Calculated properties

Crystal, Symmetry, System, Functional, Remark, Result
AgGaMgTe3 (51-2) surface, "Cm, no. 8", -, DFT (r2SCAN), -, surface energy 0.30 J/m2
BaBeFO4P, "Cc, no. 9", -, an optimally tuned hybrid (PBE-based), -, tuned share of exact exchange at short range 35.7 %; spread of the Wannier function that it's tuned on 1.20 Å²
CaAl2Ge2, P-3m1, -, DFT (r2SCAN), -, energy of formation -0.48 eV/atom
Cl6VZr, "P-31m, no. 162", -, r2SCAN+D4, -, shear modulus 6 GPa; Young's modulus 16 GPa
AgAl3As2Te2 (001) surface, "P-4m2, no. 115", -, DFT (r2SCAN), -, surface energy 0.35 J/m2
sodalite-type Al6Ca4O12Te (111) surface, -, -, DFT (r2SCAN), may be polar, surface energy 1.41 J/m2
AgZnInTe3, C222, -, DFT (r2SCAN), -, shear modulus 17 GPa; Young's modulus 45 GPa
O4SnV, "Cmmm, no. 65", "double counting: fixed, bands: pbesol, kelvin: 600", PBEsol+DMFT at 600 K with a fixed double counting, -, "magnetic ions' share of the states at the poorer edge of the gap by DMFT, taken as 0 if there is no gap or a wide band sets it 85 %"
P2Sc3, "Pnma, no. 62", -, DFT (r2SCAN), -, volume 19.0 Å³/atom
C6O3N6, P63/m, -, r2SCAN+D4, -, net moment 0.00 μB/atom
HgCd4S5, R3m, -, HSE06+D3, -, net moment 0.00 μB/atom
InPdSb, "F-43m, no. 216", -, r2SCAN+rVV10, -, density 8.52 g/cm³; energy above competing phases 38 meV/atom; cohesive energy 3.69 eV/atom; states at Fermi level 0.31 per eV per atom